{"compound": "Al1 Pt1 Ta1", "space_group": "F4̄3m, #216", "method": "r²SCAN", "energy of formation [eV/atom]": -0.78}
{"compound": "NbTe2I2", "space_group": "C2/m", "method": "vdW-DF-cx", "energy of formation [eV/atom]": -0.39}
{"compound": "LiHg4Po5", "space_group": "I-4", "method": "r2SCAN+rVV10", "energy of formation [eV/atom]": -0.11}
{"compound": "ScNbO4", "space_group": "P21/c", "system": "no spin", "method": "r²SCAN", "energy of formation [eV/atom]": -3.32}